First-principles data

PBEsol on HSE06 geometries gives Al on Si's site next to interstitial F in alpha-quartz SiO2 (P3221) (charge -1, spin 1/2, about C1 symmetry, nucleus: F with 1 Si at 1.75 Å and 1 O at 1.99 Å, part of the defect, 1.99 Å from the atom with the most spin) (remark: in a test radical the isotropic part was over 25% off the all-electron value) an a$_{iso}$(¹⁹F) of 168 MHz and an axial component b of the fluorine-19 hyperfine interaction (A∥ = a$_{iso}$ + 2b) of 523 MHz.